Calculated properties

compound & system & theory & remark & initial-state Ga 1s core-level binding energy shift relative to the Ga average in the defect-free film [eV] & initial-state ΔBE(Ga 1s) vs. the same atom without the defect [eV] \\
\hline
InGaZnO$_{4}$ (amorphous) & Ga atom (bonded to 4 O; 3.49 Å from the defect) at interstitial H (charge +1; as a hydroxyl; nearest metals Ga at 2.4 Å, Ga at 2.6 Å, In at 2.7 Å, In at 2.8 Å and In at 2.8 Å) & r2SCAN & not checked against measurements; a learned potential made the glass; without the cell's charged background, about 0.2 eV higher per unit of positive charge; with the core hole its sign may differ & 0.00 & 0.18 \\